Calculated properties

formula & system & theory & remark & energy of the transition state less that on the clean surface, both relative to the gas [eV] \\
\hline
the reaction H2O* → OH* + H* on Si-terminated tetragonal MoSi2(112) precovered with 14.5 O per nm² & 1.24 nm² cell & optB88-vdW//rev-vdW-DF2 & the same calculation in rev-vdW-DF2 missed its lab check on clean surfaces' barriers; the layer has a lower arrangement that the search missed; the barrier may be too high, as the path starts above the reactants' lowest state; the surface itself rearranges; the layer rearranges into a higher form than its reference, and a lower one may exist; may include a further rebuilding of the surface & 0.19 \\
the reaction Ru(C6H6)(chd)* + O* → Ru(cyclo[CH2CHCHCHCHCH])(C6H6)* + OH* on Ru(0001) precovered with 7.5 O per nm² & 1.59 nm² cell, chd: 1,3-cyclohexadiene & optB88-vdW//rev-vdW-DF2 & the same calculation in rev-vdW-DF2 missed its lab check on clean surfaces' barriers; the clean surface's cell may differ in width & 0.34 \\
decomposition of surface-bound MoCl5 to surface-bound MoCl4 and Cl on Mo(110) with 14.3 coadsorbed Zn atoms per nm² & slab cell with a surface area of 1.12 nm² & optB88-vdW//rev-vdW-DF2 & the same calculation in rev-vdW-DF2 missed its lab check on clean surfaces' barriers; the clean surface's value is doubtful & 3.48 \\
reaction Al(Me-amd)* → Al* + Me-amd* on Al-terminated θ-CuAl2(001) precovered with 10.9 Al per nm² & 1.46 nm² cell, Me-amd: N,N'-dimethylacetamidinate & r2SCAN+rVV10//rev-vdW-DF2 & the same calculation in rev-vdW-DF2 missed its lab check on clean surfaces' barriers; the saddle has no imaginary mode on a rigid slab; the surface itself rearranges & -0.41 \\
reaction Rh(C2H4)2(Cp)* → Rh(cyclo[CCHCHCHCH])(C2H4)2* + H* on Rh(111) precovered with 5.7 NH per nm² & slab cell with a surface area of 1.57 nm² & rev-vdW-DF2 & this method missed its lab check on clean surfaces' barriers; it binds differently on the clean surface & 0.79 \\
dissociation of adsorbed H2 into 2 adsorbed H atoms on Ir(111) at a Si precoverage of 16.5 nm⁻² & slab cell with a surface area of 1.03 nm² & RPBE//rev-vdW-DF2 & the layer has a lower arrangement that the search missed; the layer is metastable; the clean surface's value is doubtful; it binds differently on the clean surface & 0.58 \\